Calculated properties

r²SCAN predicts that Pd3Sb2Te2 (R-3m) has a current spin polarization P (majority minus minority) of 0.00 %, a min. plasma freq. over all directions of 2.69 eV, an ωp (maximum over directions) of 4.30 eV, a ρ × λ of 18.9 10⁻¹⁶ Ω m², a resistivity–mean free path product along the most favorable axis of 15.6 10⁻¹⁶ Ω m² and a ρλ figure of merit along the least favorable axis of 32.9 10⁻¹⁶ Ω m². r²SCAN gives MgSn3 (Pm-3m) a current spin polarization P (majority minus minority) of 0.00 %, a min. plasma freq. over all directions of 7.28 eV, an ωp (maximum over directions) of 7.28 eV, a ρ × λ of 12.0 10⁻¹⁶ Ω m², a resistivity–mean free path product along the most favorable axis of 12.0 10⁻¹⁶ Ω m² and a ρλ figure of merit along the least favorable axis of 12.0 10⁻¹⁶ Ω m². r²SCAN predicts that Mg2SbN (P63/mmc, No. 194) has a current spin polarization P (majority minus minority) of 0.00 %, a min. plasma freq. over all directions of 0.11 eV, an ωp (maximum over directions) of 7.95 eV, a ρ × λ of 19.7 10⁻¹⁶ Ω m², a resistivity–mean free path product along the most favorable axis of 13.2 10⁻¹⁶ Ω m² and an rms Fermi velocity of 16.91 10⁵ m/s. r²SCAN gives TaAlB4 (P6/mmm) a current spin polarization P (majority minus minority) of 0.00 %, a min. plasma freq. over all directions of 4.29 eV, an ωp (maximum over directions) of 5.20 eV, a ρ × λ of 18.0 10⁻¹⁶ Ω m², a resistivity–mean free path product along the most favorable axis of 16.3 10⁻¹⁶ Ω m² and a ρλ figure of merit along the least favorable axis of 22.7 10⁻¹⁶ Ω m².